{"formula": "AgGa2AsS2", "sg": "I-4m2", "xc": "HISS", "cell volume per atom [A^3/atom]": 21.9}
{"formula": "GeS2", "sg": "Pna21", "case": "in the unit cell of SiS2", "xc": "DSH", "calculated min. direct gap [eV]": 4.062}
{"formula": "Cu5AgO2", "sg": "Cm", "xc": "MACE-MPA-0 (machine-learned potential)", "enthalpy of formation [eV/atom]": -0.21}
{"formula": "barium lanthanum telluride (BaLaTe2)", "sg": "R-3m", "xc": "HSE06", "K0 [GPa]": 43}
{"formula": "AlB2-type HfB2", "sg": "P6/mmm", "case": "+2% uniaxial strain along [1-100]", "xc": "PET-OMAD-S (machine-learned potential)", "E(ε) − E(0) [meV atom⁻¹]": 5.805, "uniaxial normal stress (compression negative) [GPa]": 9.701}
{"formula": "V2Mn intermetallic", "sg": "I4/mmm", "case": "(110) in-plane biaxial strain of -1.5%", "xc": "optB88-vdW", "calculated band-gap energy [eV]": 0.00}
{"formula": "LaPtGe2Si", "sg": "I4mm", "xc": "SevenNet-l3i5 (machine-learned potential)", "lowest ω_opt(Γ) (< 0 if imaginary) [cm^-1]": 68.77}
{"formula": "SrOBr", "sg": "C2/m", "xc": "HSE06+D3", "calculated min. direct gap [eV]": 5.065}
{"formula": "BaAgBSe3", "sg": "C2/m", "case": "external pressure of 6 GPa", "xc": "HSE06", "calculated band-gap energy [eV]": 1.52}
{"formula": "zinc scandium sulfide (Zn3ScS4)", "sg": "Cmmm", "xc": "r2SCAN", "electrical resistivity at 300 K [uOhm cm]": 35.8}
{"formula": "SrNiAuZn2 intermetallic", "sg": "Cmcm", "xc": "r2SCAN+rVV10", "cell volume per atom [A^3/atom]": 19.0}
{"formula": "Rb2NaTiOF5", "sg": "I4mm", "xc": "SevenNet-l3i5+D3(BJ) (machine-learned potential)", "K0 [GPa]": 43}
{"formula": "sodium lead cadmium chloride (Na2PbCdCl6)", "sg": "R3", "case": "+0.5% axial strain in the [1-100] direction", "xc": "SevenNet-l3i5 (machine-learned potential)", "cell volume per atom [A^3/atom]": 27.8}
{"formula": "Rb4HCl2Br", "sg": "P2/m", "case": "in the unit cell of Cs4HCl2Br", "xc": "r2SCAN", "remark": "without LO-TO splitting", "highest Γ-point phonon frequency [cm^-1]": 341}
{"formula": "La2Ta3NbRu6 intermetallic", "sg": "I4mm", "xc": "PET-OMat-S (machine-learned potential)", "remark": "doubtful: the cell and its end members may not have kept one structure", "enthalpy of mixing ΔH_mix from the P4/mmm end members LaNb2Ru3 and LaTa2Ru3 [meV atom⁻¹]": 0.805}
{"formula": "In8PAs5Sb2", "sg": "R3m", "xc": "r2SCAN", "remark": "without LO-TO splitting", "highest Γ-point phonon frequency [cm^-1]": 310}
{"formula": "barium strontium indium nitride (Ba3SrIn4N4)", "sg": "I4mm", "xc": "PBEsol", "longitudinal sound speed in the polycrystalline material [km/s]": 3.832, "isotropic aggregate VS [km/s]": 2.095, "θD from elastic constants [K]": 246.7}
{"formula": "SnGe3Si8", "sg": "P3m1", "xc": "PET-OMAD-S (machine-learned potential)", "Hill shear modulus [GPa]": 41.87, "E_VRH [GPa]": 106.0, "second-order elastic constant C11 [GPa]": 137.1, "second-order elastic constant C12 [GPa]": 46.00, "second-order elastic constant C13 [GPa]": 40.49, "second-order elastic constant C33 [GPa]": 149.7}
{"formula": "yttrium oxide (Y4O)", "sg": "Pm-3m", "xc": "r2SCAN", "cell volume per atom [A^3/atom]": 24.5}
{"formula": "tungsten oxide (WO2)", "sg": "R3m", "xc": "rVV10", "highest zone-center phonon frequency of the computed cell [cm^-1]": 694.1}
{"formula": "TaZrCrRu intermetallic", "sg": "P4mm", "case": "in the unit cell of TaNbCrRu", "xc": "HSE06", "electronic density of states near the Fermi level (within about 0.2 eV) [states/eV per atom]": 0.362, "spin polarization near the Fermi level [%]": -66.03, "highest spin moment of any atom [Bohr magnetons]": 1.637}
{"formula": "beta-BaZrF6", "case": "(001) in-plane biaxial strain of +1.5%", "xc": "evGW@r2SCAN", "calculated band-gap energy [eV]": 11.88}
{"formula": "MoCuAl intermetallic", "sg": "Fmmm", "xc": "r2SCAN+rVV10", "cell volume per atom [A^3/atom]": 14.0}
{"formula": "indium aluminum antimonide (In3AlSb4)", "sg": "Pm", "case": "in the unit cell of Ga3AlSb4", "xc": "PET-OMat-S+D3(BJ) (machine-learned potential)", "lowest ω_opt(Γ) (< 0 if imaginary) [cm^-1]": -29.34}
{"formula": "manganese aluminum silicide (Mn2AlSi)", "sg": "Immm", "xc": "optB88-vdW", "magnetic moment per atom [μ_B/atom]": 0.96}
{"formula": "YInGe2O7", "sg": "C2", "case": "(001)-plane biaxial strain: +2%, cell clamped out of plane", "xc": "HSE06+BSE", "n(589 nm) with excitonic effects": 1.965}
{"formula": "RbPN2", "sg": "Fd-3m", "xc": "HSE06", "calculated min. direct gap [eV]": 4.424}
{"formula": "V4Au3", "sg": "P6/mmm", "xc": "PET-OMat-S (machine-learned potential)", "Hill shear modulus [GPa]": 64.40, "E_VRH [GPa]": 168.5, "second-order elastic constant C11 [GPa]": 233.5, "second-order elastic constant C12 [GPa]": 124.7, "second-order elastic constant C13 [GPa]": 87.40, "second-order elastic constant C33 [GPa]": 251.0}
{"formula": "MgScCu2 intermetallic", "sg": "Fm-3m", "xc": "PBEsol", "K0 [GPa]": 89}
{"formula": "Mg2Zn2S3Se", "sg": "Pm", "case": "+1.6% uniaxial strain along [010], other dimensions held", "xc": "PBEsol", "lowest ω_opt(Γ) (< 0 if imaginary) [cm^-1]": 64.37, "orientationally averaged electronic relative permittivity εr,∞": 5.261, "direction-averaged n(0)": 2.294}
{"formula": "Ti2WRu intermetallic", "sg": "Fm-3m", "xc": "HSE06", "electronic density of states near the Fermi level (within about 0.2 eV) [states/eV per atom]": 0.776, "⟨vF⟩ [10⁵ m/s]": 5.507, "Hill shear modulus [GPa]": 43.82, "E_VRH [GPa]": 123.4, "second-order elastic constant C11 [GPa]": 336.4, "second-order elastic constant C12 [GPa]": 166.2}
{"formula": "Tl2PdO2", "sg": "Cmc21", "xc": "HLE17", "me* [m_0]": 0.44}